First-principles data

NiCp2 adsorbed on Ni/Si-terminated NiSi(111) precovered with 5.2 CH3 per nm², in-plane cell area 1.54 nm²; rev-vdW-DF2; shortest C–Si bond length between adsorbate and surface: 1.97 Å; length of the longest Ni-C bond within the adsorbed species: 2.15 Å; r_max(C–C), adsorbate-internal bonds: 1.55 Å